Calculated properties

crystal  symmetry  system  theory  remark  result
trigonal Sr3Se2Te  No. 164  -  DFT-r2SCAN  -  formation energy -2.25 eV/atom
Sc5Ru  C2/m  -  DFT-r2SCAN  -  lowest optical phonon at the zone centre (negative if imaginary) 109.8 cm⁻¹
rhombohedral Ir3CoSb4S4  No. 146  -  DFT-r2SCAN  -  formation energy -0.53 eV/atom
Ti2CSb  R-3m  -  DFT-PBEsol  -  density of states within about 0.2 eV of the Fermi level 0.831 states/eV per atom; mean Fermi velocity 3.894 10⁵ m/s; shear modulus (Hill average) 42.49 GPa; Young's modulus (Hill average) 115.8 GPa; elastic constant C11 217.2 GPa; elastic constant C12 127.0 GPa
rhombohedral Pt2PdSb2  No. 166  -  r²SCAN-L  doubtful: it includes the strain energy of another functional's geometry  formation energy -0.37 eV/atom
rhombohedral ordered In1.5Al0.5S3  No. 146  -  DFT-HSE06  -  calculated smallest direct gap 2.140 eV; hole mass (harmonic mean over directions) 0.658 m_e
rhombohedral AgNi2Ir  No. 166  -  PET-OMat-S (machine-learned potential)  -  formation energy 0.15 eV/atom
cubic GaNiTa  No. 216  (001) plane strained biaxially by +1%  optB88-vdW  -  volume 15.9 Å³/atom
3R-molybdenum disulfide  No. 160  [1-100] axis strained uniaxially by +2%  LDA+SOC  -  calculated smallest direct gap 1.643 eV
hexagonal Ta2P3  No. 187  -  PET-MAD-S 1.6 (machine-learned potential)  -  shear modulus (Hill average) 87.61 GPa; Young's modulus (Hill average) 219.2 GPa; elastic constant C11 223.9 GPa; elastic constant C12 52.84 GPa; elastic constant C13 112.6 GPa; elastic constant C33 409.4 GPa
SrYAu2Zn2  C2/m  -  optB88-vdW  -  density of states within about 0.4 eV of the Fermi level 0.646 states/eV per atom
orthorhombic BiBa4Cl5  No. 71  -  DFT-PBEsol  -  formation energy -2.19 eV/atom